Computed values

Q: What does PBE+D4 give for a sheet of AlIn7Ga4Te2Se10 (remark: doubtful: it includes the strain energy of another functional's geometry)?
A: The energy of mixing from In4Ga2TeSe5 and Al4Ga2TeSe5 as such sheets is -0.107 meV/atom.

Q: What does PET-OMat-S (machine-learned potential) give for a sheet of Al3InGa2TeSe5?
A: The energy of mixing from In4Ga2TeSe5 and Al4Ga2TeSe5 as such sheets is -3.501 meV/atom.